Simulation summary

| compound | case | functional | remark | result |
|---|---|---|---|---|
| a-Ga-Zn-O (cation ratio Ga:Zn = 2:1) | Ga atom (bonded to 4 O; 3.27 Å from the defect) at an O vacancy (charge +2; the missing O was bonded to 3 Ga; nearest metals Ga at 2.2 Å, Ga at 2.2 Å, Ga at 2.8 Å, Ga at 3.3 Å and Zn at 3.4 Å) | HSE06 on r2SCAN geometries | such values missed their lab check; a learned potential made the glass; includes a lasting rearrangement of the glass | ⁷¹Ga NMR quadrupolar coupling parameter C_Q 19.9 MHz |
| InGaZnO4 (amorphous, quench rate = 270 K/ps) | Ga atom (neighbours O at 1.81, 1.84 and 1.94 Å; H at 1.54 Å; nearest metal In at 2.94 Å; 1.54 Å from the defect) at an O vacancy holding one H (charge -1; as H on metal; the missing O was bonded to 2 In and 1 Ga; nearest metals In at 1.8 Å, Ga at 2.1 Å, In at 2.4 Å, In at 3.5 Å and Ga at 3.5 Å) | LAK on r2SCAN geometries | such values missed their lab check; a learned potential made the glass; it may ionize in a larger cell; metals trap two of the electrons, and in HSE06 such forms are almost never as stable as charge +1 | ⁷¹Ga NMR quadrupolar coupling parameter C_Q 33.8 MHz; EFG tensor asymmetry 0.81 |